DFT-r2SCAN gives InGd₂ (P6₃/mmc) an average atomic basin volume of gadolinium from Bader analysis of 23.4 Å³ and an average atomic basin volume of indium from Bader analysis of 39.8 Å³. r²SCAN+U gives PuSrCl₆ (R-3) an average atomic basin volume of strontium from Bader analysis of 19.5 Å³, an average atomic basin volume of plutonium from Bader analysis of 18.0 Å³ and an average atomic basin volume of chlorine from Bader analysis of 34.8 Å³. r²SCAN+rVV10 predicts that Fr₅HF₄ (I4/m) has an average atomic basin volume of francium from Bader analysis of 40.3 Å³, an average atomic basin volume of hydrogen from Bader analysis of 16.7 Å³ and an average atomic basin volume of fluorine from Bader analysis of 17.7 Å³. DFT-r2SCAN gives MoNi12Cu3 (P4/mmm) an average atomic basin volume of molybdenum from Bader analysis of 12.5 Å³, an average atomic basin volume of nickel from Bader analysis of 10.9 Å³ and an average atomic basin volume of copper from Bader analysis of 10.6 Å³. r²SCAN+rVV10 predicts that BiSb₃Se₆ (P2₁/m) has an average atomic basin volume of bismuth from Bader analysis of 24.2 Å³, an average atomic basin volume of antimony from Bader analysis of 23.8 Å³ and an average atomic basin volume of selenium from Bader analysis of 31.4 Å³. DFT-r2SCAN gives LiHoP4O12 (C2/c) an average atomic basin volume of lithium from Bader analysis of 3.1 Å³, an average atomic basin volume of holmium from Bader analysis of 12.8 Å³, an average atomic basin volume of phosphorus from Bader analysis of 2.8 Å³ and an average atomic basin volume of oxygen from Bader analysis of 15.8 Å³. DFT-r2SCAN gives GaInMgF₆ (P312) an average atomic basin volume of magnesium from Bader analysis of 4.5 Å³, an average atomic basin volume of indium from Bader analysis of 31.0 Å³, an average atomic basin volume of gallium from Bader analysis of 6.6 Å³ and an average atomic basin volume of fluorine from Bader analysis of 15.8 Å³. DFT-r2SCAN gives SnZn₂Rh₄Zr (P4/mmm) an average atomic basin volume of zirconium from Bader analysis of 12.2 Å³, an average atomic basin volume of rhodium from Bader analysis of 17.7 Å³, an average atomic basin volume of zinc from Bader analysis of 11.6 Å³ and an average atomic basin volume of tin from Bader analysis of 14.9 Å³. DFT-r2SCAN gives Co₅YbP₃ (Pnma) an average atomic basin volume of ytterbium from Bader analysis of 12.9 Å³, an average atomic basin volume of cobalt from Bader analysis of 10.4 Å³ and an average atomic basin volume of phosphorus from Bader analysis of 14.0 Å³. DFT-r2SCAN predicts that Zn₄Rh₅Fe (P4/mmm) has an average atomic basin volume of iron from Bader analysis of 9.9 Å³, an average atomic basin volume of rhodium from Bader analysis of 16.2 Å³ and an average atomic basin volume of zinc from Bader analysis of 10.5 Å³. r²SCAN+U+rVV10 gives FeCs₂Cl₅ (P2₁/c) an average atomic basin volume of cesium from Bader analysis of 38.5 Å³, an average atomic basin volume of iron from Bader analysis of 11.1 Å³ and an average atomic basin volume of chlorine from Bader analysis of 35.2 Å³. DFT-r2SCAN predicts that Zn₆RuY₂ (P-3m1) has an average atomic basin volume of yttrium from Bader analysis of 15.7 Å³, an average atomic basin volume of ruthenium from Bader analysis of 22.8 Å³ and an average atomic basin volume of zinc from Bader analysis of 17.1 Å³.